DFT results

- NbFePd14 [P4/mmm], neutral Fe-on-Pd antisite (site 4 of 5), 32-atom cell: GGA-PBEsol D(E) averaged from about 0.4 eV below to about 0.4 eV above E_F 0.984 states/eV per atom, electron spin polarization in an energy window around E_F -12.59 %, total spin magnetic moment of the cell 11.74 Bohr magnetons, maximum local spin moment 3.252 Bohr magnetons
- Al₂InPSb₂(112̄0) surface [P3m1], thickness t = 6.4 Å: DFT-LDA ionisation energy 5.2 eV
- intermetallic Y₃Pd₂Sn₃ [P31m]: r²SCAN lattice parameter a 7.635 Å, unit cell dimension c 3.727 Å
- Cs₂GeF₂Cl₄(1 0 0) surface [I4/mmm], thickness t = 7.0 Å: GGA-PBEsol ionisation energy 6.8 eV
- NbPt7 [C2/m]: BEEF-vdW D(E) averaged from about 0.4 eV below to about 0.4 eV above E_F 0.820 states/eV per atom
- intermetallic Ca₂Cu₄Zn₃Al [P4̄m2], neutral copper-on-zinc antisite (5-fold site), periodic cell with 30 atoms: r²SCAN mean radial shift ⟨Δr⟩ of the defect's first neighbours (negative if inward) -0.080 Å, largest displacement of a host atom 0.124 Å
- titanium chromium nitride Ti₄CrN₄ [I4/m]: mBEEF D(E) averaged from about 0.4 eV below to about 0.4 eV above E_F 0.430 states/eV per atom, electron spin polarization in an energy window around E_F -13.90 %, maximum local spin moment 2.358 Bohr magnetons
- hafnium niobium carbide Hf₄NbC₅ [R3̄m], substitutional boron on the carbon site (site 3 of 3), 1 out of 20: mBEEF D(E) averaged from about 0.4 eV below to about 0.4 eV above E_F 0.191 states/eV per atom
- MgK₂GeS₄(1 0 0) surface [C2], thickness t = 10.6 Å: HSE calculated direct gap E_g,dir 3.508 eV
- intermetallic Ti₄AgZn(1 1 0) surface [P4/mmm], thickness t = 8.3 Å: r²SCAN+SOC D(E) averaged from about 0.2 eV below to about 0.2 eV above E_F 1.416 states/eV per atom
- intermetallic TaRu₃IrCo₃ [P4̄m2], neutral cobalt vacancy (next to 4 Co, 4 Ir and 4 Ru), 32 atoms per supercell, pure elements as reference: DFT-LDA (remark: doubtful: it includes the strain energy of another functional's geometry) formation energy 2.5 eV
- Ta4Mo, (001) film, about 8 Å thick ({100} on the underlying cubic axes), with V for the outermost Ta: DFT-LDA work function 3.8 eV
- BiBaSbO₄ [C2/m]: PBEsol+D3 m_h* (harmonic average over directions) 1.300 m₀
- intermetallic Cs₂CdPb [Cmcm]: GGA-PBEsol ΔH_f -0.2 eV atom⁻¹
- intermetallic FeCoAl₁₂ [Amm2], neutral aluminum vacancy (next to 9 Al and 2 Co), periodic cell with 28 atoms: r²SCAN mean radial shift ⟨Δr⟩ of the defect's first neighbours (negative if inward) -0.048 Å, largest displacement of a host atom 0.225 Å
- Al₂GaBN₄ [I4̄]: r²SCAN lattice parameter a 4.229 Å, unit cell dimension c 8.379 Å, calculated density 4.222 g/cm3, mean NN distance 1.729 Å, shortest interatomic distance 1.625 Å
- Fr2ZnSe2 [Ibam], Ga substituting for Zn, 1 in 6: B1WC (remark: doubtful) total spin magnetic moment of the cell 0.500 Bohr magnetons, maximum local spin moment 0.129 Bohr magnetons
- intermetallic CoCu(1 0 0) surface [P4/nmm], thickness t = 3.6 Å: MACE-MPA-0 (machine-learned potential) surface energy σ 1.8 J/m2
- intermetallic Mg₂Pd₃Bi [C2/m]: GGA-PBEsol D(E) averaged from about 0.4 eV below to about 0.4 eV above E_F 0.341 states/eV per atom
- Mg2BiO4 [I41/amd], neutral Mg vacancy, 28-atom cell, from the pure elements: r²SCAN+SOC (remark: doubtful: it includes the strain energy of another functional's geometry) formation energy 7.0 eV
- barium aluminum oxide BaAl₂O₄ [P2₁/m]: HSE calculated VBM–CBM gap 5.1 eV; vs observed: BaAl2O4 (P63): band gap = 5.8 eV (approximate)
- NiLaO₆I [P312]: HSE12s calculated VBM–CBM gap 4.7 eV
- MgSc2In [Fm-3m]: HSE D(E) averaged from about 0.4 eV below to about 0.4 eV above E_F 0.577 states/eV per atom
- magnesium cadmium telluride MgCd₂Te₃ [Cmc2₁], (1 1 0)-oriented surface, thickness t = 9.0 Å: HSE surface energy σ 0.2 J/m2